C<sub>11</sub>H<sub>14</sub>OS (space group P-1) by r2SCAN+rVV10 => 3p orbital population per S atom (occupied states) 4.0, DOS-weighted average of E − E<sub>VBM</sub> over occupied S 3p states -3.00 eV
Pd<sub>13</sub>Tl<sub>9</sub> (space group P-3m1) by DFT (r2SCAN) => 4d orbital population per Pd atom (occupied states) 9.3, centroid of the occupied Pd 4d PDOS (E<sub>F</sub> = 0) -2.70 eV, 6s orbital population per Tl atom (occupied states) 1.3, centroid of the occupied Tl 6s PDOS (E<sub>F</sub> = 0) -6.87 eV, 6p orbital population per Tl atom (occupied states) 1.8, centroid of the occupied Tl 6p PDOS (E<sub>F</sub> = 0) -3.35 eV
TiV<sub>7</sub> (space group R-3m) by DFT (r2SCAN) => 3d orbital population per Ti atom (occupied states) 3.0, centroid of the occupied Ti 3d PDOS (E<sub>F</sub> = 0) -1.43 eV, 3d orbital population per V atom (occupied states) 4.0, centroid of the occupied V 3d PDOS (E<sub>F</sub> = 0) -1.50 eV
LaPd<sub>3</sub>As<sub>2</sub> (space group C2/m) by DFT (r2SCAN) => 4s orbital population per As atom (occupied states) 1.6, centroid of the occupied As 4s PDOS (E<sub>F</sub> = 0) -11.71 eV, 4p orbital population per As atom (occupied states) 3.6, centroid of the occupied As 4p PDOS (E<sub>F</sub> = 0) -3.94 eV
CuInMo<sub>2</sub>O<sub>8</sub> (space group C2/c) by DFT (r2SCAN) => 4d orbital population per Mo atom (occupied states) 3.4, DOS-weighted average of E − E<sub>VBM</sub> over occupied Mo 4d states -6.10 eV, 2p orbital population per O atom (occupied states) 4.8, DOS-weighted average of E − E<sub>VBM</sub> over occupied O 2p states -4.71 eV
CaLa<sub>5</sub>In<sub>3</sub> (space group P-62m) by DFT (r2SCAN) => 5p orbital population per In atom (occupied states) 2.4, centroid of the occupied In 5p PDOS (E<sub>F</sub> = 0) -1.14 eV
Ba3UZrS6 (space group R-3c) by r2SCAN+rVV10 => 5p orbital population per Ba atom (occupied states) 6.0, DOS-weighted average of E − E<sub>VBM</sub> over occupied Ba 5p states -13.96 eV, 6d orbital population per U atom (occupied states) 2.3, 5f orbital population per U atom (occupied states) 3.1, DOS-weighted average of E − E<sub>VBM</sub> over occupied U 5f states -0.60 eV, 4d orbital population per Zr atom (occupied states) 2.8
CsCuZrSe<sub>3</sub> (space group Cmcm) by r2SCAN+rVV10 => 5p orbital population per Cs atom (occupied states) 6.0, DOS-weighted average of E − E<sub>VBM</sub> over occupied Cs 5p states -9.02 eV, 3d orbital population per Cu atom (occupied states) 9.7, DOS-weighted average of E − E<sub>VBM</sub> over occupied Cu 3d states -2.50 eV, 4d orbital population per Zr atom (occupied states) 2.7, 4p orbital population per Se atom (occupied states) 4.8
cadmium monosulfide (space group R3m) by r2SCAN+rVV10 => 4d orbital population per Cd atom (occupied states) 10, DOS-weighted average of E − E<sub>VBM</sub> over occupied Cd 4d states -7.55 eV, 3p orbital population per S atom (occupied states) 5.2, DOS-weighted average of E − E<sub>VBM</sub> over occupied S 3p states -2.02 eV
C36H30As2N2O4Pd (space group P-1) by r2SCAN+rVV10 => 2p orbital population per C atom (occupied states) 2.9, DOS-weighted average of E − E<sub>VBM</sub> over occupied C 2p states -4.31 eV, 4s orbital population per As atom (occupied states) 1.3, DOS-weighted average of E − E<sub>VBM</sub> over occupied As 4s states -10.80 eV, 4p orbital population per As atom (occupied states) 2.7, DOS-weighted average of E − E<sub>VBM</sub> over occupied As 4p states -3.44 eV
Hf<sub>3</sub>Zr<sub>7</sub> (space group Immm) by DFT (r2SCAN) => 5d orbital population per Hf atom (occupied states) 3.0, centroid of the occupied Hf 5d PDOS (E<sub>F</sub> = 0) -1.45 eV, 4d orbital population per Zr atom (occupied states) 3.1, centroid of the occupied Zr 4d PDOS (E<sub>F</sub> = 0) -1.45 eV
GdNiSi<sub>2</sub> (space group Cmcm) by DFT (r2SCAN) => 3p orbital population per Si atom (occupied states) 2.9, centroid of the occupied Si 3p PDOS (E<sub>F</sub> = 0) -3.70 eV
Mn5GaS8 (space group F-43m) by DFT (r2SCAN) => 3d orbital population per Mn atom (occupied states) 5.3, centroid of the occupied Mn 3d PDOS (E<sub>F</sub> = 0) -3.20 eV, 4s orbital population per Ga atom (occupied states) 1.0, centroid of the occupied Ga 4s PDOS (E<sub>F</sub> = 0) -8.64 eV, 4p orbital population per Ga atom (occupied states) 1.7, 3p orbital population per S atom (occupied states) 4.8
CsKSn<sub>2</sub>Bi<sub>2</sub> (space group P3m1) by r2SCAN+rVV10 => 5p orbital population per Cs atom (occupied states) 5.9, DOS-weighted average of E − E<sub>VBM</sub> over occupied Cs 5p states -10.17 eV, 3p orbital population per K atom (occupied states) 6.0, DOS-weighted average of E − E<sub>VBM</sub> over occupied K 3p states -15.28 eV, 5s orbital population per Sn atom (occupied states) 1.7, DOS-weighted average of E − E<sub>VBM</sub> over occupied Sn 5s states -6.87 eV
Rb<sub>2</sub>CmNb<sub>2</sub>O<sub>7</sub> (space group Cmcm) by DFT (r2SCAN) => 4d orbital population per Nb atom (occupied states) 2.7, centroid of the occupied Nb 4d PDOS (E<sub>F</sub> = 0) -6.49 eV, 2p orbital population per O atom (occupied states) 4.9, centroid of the occupied O 2p PDOS (E<sub>F</sub> = 0) -5.82 eV
Zr<sub>2</sub>VS<sub>4</sub> (space group C2/m) by DFT (r2SCAN) => 4d orbital population per Zr atom (occupied states) 2.9, 3d orbital population per V atom (occupied states) 3.8, centroid of the occupied V 3d PDOS (E<sub>F</sub> = 0) -2.17 eV, 3p orbital population per S atom (occupied states) 4.6, centroid of the occupied S 3p PDOS (E<sub>F</sub> = 0) -4.57 eV
β-YbPdSn by DFT (r2SCAN) => 5d orbital population per Yb atom (occupied states) 1.8, centroid of the occupied Yb 5d PDOS (E<sub>F</sub> = 0) -3.23 eV, 4f orbital population per Yb atom (occupied states) 13.7, centroid of the occupied Yb 4f PDOS (E<sub>F</sub> = 0) -0.30 eV, 4d orbital population per Pd atom (occupied states) 9.3, centroid of the occupied Pd 4d PDOS (E<sub>F</sub> = 0) -3.31 eV
Hf<sub>2</sub>V<sub>4</sub>Cu<sub>3</sub>C<sub>3</sub> (space group C2/c) by DFT (r2SCAN) => 5d orbital population per Hf atom (occupied states) 3.0, centroid of the occupied Hf 5d PDOS (E<sub>F</sub> = 0) -2.96 eV, 3d orbital population per V atom (occupied states) 3.9, centroid of the occupied V 3d PDOS (E<sub>F</sub> = 0) -2.50 eV, 3d orbital population per Cu atom (occupied states) 9.6, centroid of the occupied Cu 3d PDOS (E<sub>F</sub> = 0) -3.18 eV
Ba<sub>2</sub>BiFeO<sub>6</sub> (space group Fm-3m) by r2SCAN+U => 5p orbital population per Ba atom (occupied states) 5.9, DOS-weighted average of E − E<sub>VBM</sub> over occupied Ba 5p states -10.90 eV, 6s orbital population per Bi atom (occupied states) 1.0, DOS-weighted average of E − E<sub>VBM</sub> over occupied Bi 6s states -9.55 eV, 6p orbital population per Bi atom (occupied states) 1.1, DOS-weighted average of E − E<sub>VBM</sub> over occupied Bi 6p states -4.64 eV
ZrNiSiP (space group P4/nmm) by DFT (r2SCAN) => 4d orbital population per Zr atom (occupied states) 3.3, centroid of the occupied Zr 4d PDOS (E<sub>F</sub> = 0) -2.76 eV, 3d orbital population per Ni atom (occupied states) 8.8, centroid of the occupied Ni 3d PDOS (E<sub>F</sub> = 0) -2.49 eV, 3p orbital population per Si atom (occupied states) 2.8, centroid of the occupied Si 3p PDOS (E<sub>F</sub> = 0) -3.55 eV
UCrB4 (space group Pbam) by DFT (r2SCAN) => 6d orbital population per U atom (occupied states) 2.8, centroid of the occupied U 6d PDOS (E<sub>F</sub> = 0) -4.45 eV, 5f orbital population per U atom (occupied states) 2.8, centroid of the occupied U 5f PDOS (E<sub>F</sub> = 0) -1.18 eV, 3d orbital population per Cr atom (occupied states) 4.9, centroid of the occupied Cr 3d PDOS (E<sub>F</sub> = 0) -2.55 eV
La6Ge3SeS2 (space group C2/m) by r2SCAN+rVV10 => 5d orbital population per La atom (occupied states) 2.0, 4f orbital population per La atom (occupied states) 0.1, centroid of the occupied La 4f PDOS (E<sub>F</sub> = 0) -1.42 eV, 4s orbital population per Ge atom (occupied states) 1.4, centroid of the occupied Ge 4s PDOS (E<sub>F</sub> = 0) -7.12 eV, 4p orbital population per Ge atom (occupied states) 3.1
FeCo3Al4 (space group P4/mmm) by DFT (r2SCAN) => 3d orbital population per Fe atom (occupied states) 6.9, centroid of the occupied Fe 3d PDOS (E<sub>F</sub> = 0) -2.18 eV, 3d orbital population per Co atom (occupied states) 8.1, centroid of the occupied Co 3d PDOS (E<sub>F</sub> = 0) -2.04 eV, 3p orbital population per Al atom (occupied states) 2.3, centroid of the occupied Al 3p PDOS (E<sub>F</sub> = 0) -4.33 eV
C<sub>5</sub>H<sub>7</sub>NO<sub>5</sub>S (space group P2<sub>1</sub>/c) by r2SCAN+rVV10 => 2p orbital population per C atom (occupied states) 2.7, DOS-weighted average of E − E<sub>VBM</sub> over occupied C 2p states -4.70 eV, 1s orbital population per H atom (occupied states) 0.6, DOS-weighted average of E − E<sub>VBM</sub> over occupied H 1s states -6.38 eV, 2p orbital population per O atom (occupied states) 4.8, DOS-weighted average of E − E<sub>VBM</sub> over occupied O 2p states -3.17 eV